A neutral In vacancy (site 2 of 4) in In4P3Sb in P1 (32-atom cell, from the pure elements) was studied in AM05 (remark: doubtful: it includes the strain energy of another functional's geometry), where its formation energy E_f equals 2.21 eV.

Sn substituting for Al in Pt3Al in P4/mbm (1 in 8) was studied in BLYP, where its DOS within ~0.4 eV of EF equals 0.523 states/eV per atom.

tetragonal Zr4NiCu(101) in P4/mcc, tetragonal (4.0 Å thick film) was studied in r2SCAN meta-GGA, where its work function equals 3.55 eV.

orthorhombic HfGeO4(010) in Cmmm, orthorhombic (6.6 Å thick film) was studied in HSE06@PBE, where its calculated Eg equals 3.89 eV.